Q: What does r2SCAN, calibrated give for monoclinic AlB2O6Sb [C2]?
A: The IS (121Sb) is -5.53 mm/s.